When a (1 1 0)-oriented Co$_2$AlB$_2$ surface [Cmmm, orthorhombic] (Co-terminated, with B beneath) is calculated with r²SCAN, the work function φ is 5.1 eV.
When a Li-for-Ca substitution in brownmillerite Ca$_2$Al$_2$O$_5$ (optimal growth conditions for forming the defect) is calculated with r2SCAN with HSE06 band edges (remark: further charges may be stable), the E$_{form}$ at the VBM (q = +1) is 2.17 eV, the E$_{form}$ at the VBM (q = 0) is 1.67 eV and the E$_{form}$ at the VBM (q = -1) is 2.76 eV.
When a H interstitial defect in PtO$_2$N$_2$ [R$\bar{3}$m, rhombohedral] is calculated with DD-RSH-CAM, the (+/0) defect level above the top of the valence band is 2.95 eV, the (+/0) defect level below the bottom of the conduction band is 1.80 eV, the (0/-) defect level above the top of the valence band is 3.57 eV and the (0/-) defect level below the bottom of the conduction band is 1.19 eV.
We ran r²SCAN on a (0 0 1)-oriented La$_3$Ga$_4$Al$_2$ surface [C2/m, monoclinic] (Ga-terminated, with La beneath) and found that its work function φ is 3.7 eV.
When a native N interstitial in LiSi$_2$N$_3$ [Cmc2$_1$, orthorhombic] is calculated with r2SCAN with HSE06 band edges, the full width at half maximum of the emission band at 300 K for electron capture at charge 0 is 0.78 eV.
We ran r2SCAN+rVV10 on a (3 1 $\bar{2}$)-oriented Sn$_5$TeSe$_4$ surface [C2/m, monoclinic] (Sn$_5$TeSe$_4$-terminated, with Sn$_5$TeSe$_4$ beneath) and found that its Δz of surface Sn (positive away from the slab center) is -0.19 Å, its Δz of surface Se (positive away from the slab center) is -0.21 Å and its Δz of surface Te (positive away from the slab center) is -0.04 Å.
We ran r2SCAN with HSE06 band edges on Li on Sr's site in SrHfO3 [Pnma] (in the growth that favours it most) and found that its E$_{form}$ at the VBM (q = +1) is 1.87 eV, its E$_{form}$ at the VBM (q = 0) is 2.26 eV and its E$_{form}$ at the VBM (q = -1) is 3.16 eV.
When a substitutional F impurity in c-Si is calculated with r2SCAN with HSE06 band edges, the zero-phonon transition energy for hole capture by the q = 0 defect is 0.58 eV, the E$_{rel}$ (h⁺ capture at q = 0) is 0.14 eV, the average phonon energy for hole capture in charge state 0 is 35 meV, the S (Huang–Rhys, lower bound) for h⁺ capture at q = 0 is 4.0, the classical barrier height E$_b$ for nonradiative h⁺ capture at q = 0 is 0.35 eV and the vertical emission energy for radiative hole capture by the 0 state is 0.44 eV.
When the (10-10) surface of Ba3N [P63/mcm] (ending in Ba over BaN) is calculated with r2SCAN+rVV10, the work function φ is 2.7 eV.
We ran HSE06 on Ti on Hf's site next to a vacancy of Hf in monoclinic HfO2 [P21/c] (remark: Ti_Hf–v_Hf(-4) may not be converged; Ti_Hf–v_Hf can rearrange into a lower defect; v_Hf(-4) may not be converged) and found that its E$_b$ for (Ti$_{Hf}$-V$_{Hf}$)′′′′ from Ti$_{Hf}^{×}$ + V$_{Hf}$′′′′ (isolated defects minus complex) is 0.66 eV.
We ran r²SCAN on a (1 1 0)-oriented PrRe$_4$Si$_2$ surface [Cmmm, orthorhombic] (Si-terminated, with Re beneath) and found that its surface energy σ is 2.6 J m-2.
When a (0001)-oriented TlBi$_2$ surface [P6/mmm, hexagonal] (Tl-terminated, with 2 Bi beneath and, on the other side, terminated by 2 Bi, with Tl beneath) is calculated with r2SCAN+rVV10, the mean specific surface energy is 0.48 J m-2 and the average tensile surface stress (τ$_{11}$ + τ$_{22}$)/2 is 0.0 N/m.